Simulation summary

In₅PAsSb₃ (space group Imm2, No. 44); PET-OMAD-S (machine-learned potential); bulk modulus 46 GPa
SrAuZn (space group Pnma); r2SCAN; bulk modulus 51 GPa
BeZnCuGaSe4 (space group I-4); PBEsol; bulk modulus 72 GPa
MnFeCoNi (space group P3m1, No. 156); PBEsol; bulk modulus 264 GPa
Y₆PdCu₅ (space group Cmmm, No. 65); PET-OMAD-S (machine-learned potential); bulk modulus 76 GPa
SnGeSeTe (space group R3m, No. 160); PBEsol; bulk modulus 44 GPa
Ca₃Pd₄Bi₂ (space group C2/m, No. 12); PET-OMat-S (machine-learned potential); bulk modulus 53 GPa
TiNiAl6 (space group C2/m); PBEsol; bulk modulus 110 GPa
Cs₂In₂As₂O (space group C2/m, No. 12); PBEsol; bulk modulus 27 GPa
VAgAl₂ (space group P4/mmm, No. 123); PET-OMat-S (machine-learned potential); bulk modulus 118 GPa
Pt₃Ag₂ (space group I4/mmm, No. 139); PBEsol; bulk modulus 199 GPa
YScPt (space group P-62m); PET-OMAD-S (machine-learned potential); bulk modulus 92 GPa
Zr₄PtGa (space group I422, No. 97); PET-OMat-S (machine-learned potential); bulk modulus 109 GPa
V₃Sn₅Ge (space group C2, No. 5); PET-OMat-S (machine-learned potential); bulk modulus 91 GPa
Mo₄S₅Se₂Te (space group Pm, No. 6); PET-MAD-S 1.6+D3(BJ) (machine-learned potential); bulk modulus 42 GPa
SrSn₂Ge₂ (space group P3̄m1, No. 164); PET-MAD-S 1.6 (machine-learned potential); bulk modulus 41 GPa
Hf2ZrIrN (space group Cmcm); PET-OMat-S (machine-learned potential); bulk modulus 174 GPa
Fe2Pd6Ag (space group C2/m); EAM (force field); bulk modulus 180 GPa
Mn₂Fe₄Ni (space group R3̄m, No. 166); MACE-MPA-0 (machine-learned potential); bulk modulus 105 GPa
MgCd₃Se₂Te₂ (space group Cm, No. 8); r2SCAN; bulk modulus 45 GPa
Sc₅IrNi₄ (space group P4/mmm, No. 123); PBEsol; bulk modulus 130 GPa
Zr₃Rh₂PdIn₃ (space group P6̄2m, No. 189); PBEsol; bulk modulus 146 GPa
stannite CuZn₂InS₄ (space group I4̄2m, No. 121); PBEsol; bulk modulus 78 GPa
MgScHfFe (space group P4mm, No. 99); PET-OMat-S (machine-learned potential); bulk modulus 61 GPa
Zr₂TiN₂ (space group C2/m, No. 12); PET-OMAD-S (machine-learned potential); bulk modulus 186 GPa
Mg6In8Ga (space group R-3); PET-MAD-S 1.6 (machine-learned potential); bulk modulus 41 GPa
Ta3Ti2V2C7 (space group R-3m); PET-OMAD-S (machine-learned potential); bulk modulus 280 GPa
Li₄Sr₄Bi₃Sb (space group I4mm, No. 107); r2SCAN; bulk modulus 33 GPa
Ba₂SrCu₃As₃ (space group R32, No. 155); HSE06; bulk modulus 55 GPa
3R-WS₂ (space group R3m, No. 160); r2SCAN+D3(BJ); bulk modulus 63 GPa [experiment: WS2 (P63/mmc): bulk modulus = 61 GPa]
FrAgSnF6 (space group P312); r2SCAN; bulk modulus 22 GPa
CaNiAl (space group Pbcm, No. 57); PBEsol; bulk modulus 67 GPa